Compound & Space group & Theory & Average volume per atom [Å^3/atom] \\
\hline
Ca$_3$PBi & Pm$\bar{3}$m & DFT (PBEsol) & 30.8 \\